[LDA] HfNiGa [I4mm]: mean atomic volume = 14.4 Å³/atom
[PET-OMat-S+D3(BJ) (machine-learned potential)] Si5C3 [I-42m]: mean atomic volume = 12.3 Å³/atom
[r2SCAN] ordered Ba0.25Sr0.75O [Pm-3m, cubic], P = 2 GPa: mean atomic volume = 18.0 Å³/atom
[PET-OMat-S (machine-learned potential)] yttrium copper rhodium carbide (YCuRh2C) [P4/mmm, tetragonal]: lowest zone-center optical phonon frequency (negative if imaginary) = -129.3 1/cm
[PBEsol] barium silver iodide (BaAgI3) [C2/m, monoclinic]: Debye temperature from elastic wave velocities = 118.5 K
[r2SCAN] WRu2Cu intermetallic [P4/mmm, tetragonal], in the WPt2Cu lattice: computed energy gap = 0.00 eV
[WC] silver iron bromide (Ag2FeBr4) [Cmmm, orthorhombic] (remark: doubtful: it includes the strain energy of another functional's geometry): E_form = -0.40 eV/atom
[OFR2] copper aluminum tin oxide (CuAlSn2O6) [R3, rhombohedral]: computed energy gap = 0.00 eV
[PET-OMat-S (machine-learned potential)] rubidium sodium cadmium sulfide (RbNaCdS2) [I-4m2, tetragonal]: Voigt–Reuss–Hill shear modulus = 6.54 GPa, VRH-averaged elastic modulus E = 17.77 GPa, elastic tensor component C11 = 53.84 GPa, elastic tensor component C12 = 9.61 GPa, elastic tensor component C13 = 7.84 GPa, elastic tensor component C33 = 34.60 GPa
[PBEsol] Mo2BSi [P63/mmc, hexagonal]: D(E) averaged from about 0.2 eV below to about 0.2 eV above EF = 0.502 states/eV per atom, Voigt–Reuss–Hill shear modulus = 108.3 GPa, VRH-averaged elastic modulus E = 282.4 GPa, elastic tensor component C11 = 340.4 GPa, elastic tensor component C12 = 143.8 GPa, elastic tensor component C13 = 224.1 GPa
[PET-OMAD-S (machine-learned potential)] lead sulfide (Pb6S5) [C2/m, monoclinic], (001)-plane biaxial strain: +2%: strain energy = 2.919 meV atom⁻¹, average in-plane normal stress (+ tensile, − compressive) = 0.909 GPa
[r2SCAN] mercury gallium sulfide (HgGaS2) [I4/mcm, tetragonal] (remark: doubtful: two programs disagree under PBEsol): mean atomic volume = 22.7 Å³/atom
[r2SCAN] MgGeN2 [P3m1, trigonal]: Voigt–Reuss–Hill shear modulus = 79.38 GPa, VRH-averaged elastic modulus E = 201.5 GPa, elastic tensor component C11 = 271.2 GPa, elastic tensor component C12 = 100.2 GPa, elastic tensor component C13 = 68.62 GPa
[r²SCAN50] Ba2ZnO3 [Pnma]: computed energy gap = 7.32 eV
[r²SCAN+D3(BJ)] TiSb2O6F2 [P-3, trigonal]: E_form = -1.97 eV/atom
[PBEsol] strontium nickel aluminum germanide (SrNiAlGe2) [I4mm, tetragonal]: D(E) averaged from about 0.2 eV below to about 0.2 eV above EF = 0.328 states/eV per atom, Voigt–Reuss–Hill shear modulus = 45.05 GPa, VRH-averaged elastic modulus E = 113.9 GPa, elastic tensor component C11 = 143.1 GPa, elastic tensor component C12 = 42.57 GPa, elastic tensor component C13 = 53.33 GPa